Calculations on TaWMo2 [Immm] with r2SCAN yield an electric field gradient V$_{zz}$ at Ta of 4.95 ×10²¹ V/m², an asymmetry parameter of the electric field gradient at Ta of 0.05, an absolute value of the nuclear quadrupole coupling constant of tantalum of 380 MHz, a highest Ta NQR frequency of 81.3 MHz, an electric field gradient V$_{zz}$ at W of -2.62 ×10²¹ V/m² and an asymmetry parameter of the electric field gradient at W of 0.83.

With r2SCAN, we obtain for yttrium iridium zinc germanide (Y$_2$Ir$_4$ZnGe$_3$) [P$\bar{4}$m2, No. 115] an unscreened intraband plasma energy of 3.95 eV, a lowest bare plasma energy over all polarisations of 3.27 eV, a lowest bulk plasmon energy of 18.79 eV, a solar absorptance at zero transmittance of 45 %, a daylight transmittance of a 10 nm film of 23 % and a spectral width of the hyperbolic regime of 0.00 eV.

Calculations on SrNiCu3 [Cmcm] with r2SCAN yield a Bader volume averaged over Sr sites of 17.6 Å^3, a Bader volume averaged over Ni sites of 14.7 Å^3 and a Bader volume averaged over Cu sites of 16.0 Å^3.

Calculations on the Ir-Pd-Al compound IrPd$_3$Al$_4$ [R3, No. 146] with r2SCAN (remark: metallic, and in good metals electrons carry most of the heat) yield a B/G ratio of 2.62, a longitudinal wave velocity of 5.50 km s⁻¹, a transverse wave speed c$_T$ of 2.76 km s⁻¹, an average elastic wave velocity v$_m$ of 3.10 km s⁻¹, a θ$_{Debye}$ of 380 K and an amorphous limit of the lattice thermal conductivity of 1.0 W/m-K.